{"formula": "Cd3Tb", "sg": "Cmcm, No. 63", "xc": "r²SCAN", "real part of the dielectric function at 633 nm": -7.7, "absorptive part ε2 of the complex permittivity for 633 nm light": 15}
{"formula": "Fe2MnGa", "sg": "I4/mmm", "xc": "r²SCAN", "real part of the dielectric function at 633 nm": 0.75, "absorptive part ε2 of the complex permittivity for 633 nm light": 28}
{"formula": "MgNdSi2", "sg": "I41/amd, No. 141", "xc": "r²SCAN", "real part of the dielectric function at 633 nm": 3.8, "absorptive part ε2 of the complex permittivity for 633 nm light": 22}
{"formula": "antiperovskite Mn3RhN", "sg": "Pm-3m", "xc": "r²SCAN", "real part of the dielectric function at 633 nm": 1.6, "absorptive part ε2 of the complex permittivity for 633 nm light": 20}
{"formula": "AuPd4La2Si3", "sg": "P-4m2, No. 115", "xc": "r²SCAN", "real part of the dielectric function at 633 nm": -2.3, "absorptive part ε2 of the complex permittivity for 633 nm light": 13}
{"formula": "VTaGe", "sg": "P-62m, No. 189", "xc": "r²SCAN", "real part of the dielectric function at 633 nm": 7.5, "absorptive part ε2 of the complex permittivity for 633 nm light": 29}
{"formula": "SrIrZn2Ga", "sg": "P4/mmm", "xc": "r²SCAN", "real part of the dielectric function at 633 nm": 12, "absorptive part ε2 of the complex permittivity for 633 nm light": 8.3}
{"formula": "AgIrCa4", "sg": "C2/c, No. 15", "xc": "r²SCAN", "real part of the dielectric function at 633 nm": -6.2, "absorptive part ε2 of the complex permittivity for 633 nm light": 10}
{"formula": "Ga4NiSm", "sg": "Cmcm, No. 63", "xc": "r²SCAN", "real part of the dielectric function at 633 nm": -3.4, "absorptive part ε2 of the complex permittivity for 633 nm light": 27}
{"formula": "LuPtAl", "sg": "Pnma", "xc": "r²SCAN", "real part of the dielectric function at 633 nm": -2.6, "absorptive part ε2 of the complex permittivity for 633 nm light": 16}
{"formula": "Rh4IrZn5", "sg": "P4/mmm", "xc": "r²SCAN", "real part of the dielectric function at 633 nm": -1.4, "absorptive part ε2 of the complex permittivity for 633 nm light": 8.9}
{"formula": "Fe3V2Ge", "sg": "P63/mmc, No. 194", "xc": "r²SCAN", "real part of the dielectric function at 633 nm": 2.6, "absorptive part ε2 of the complex permittivity for 633 nm light": 23}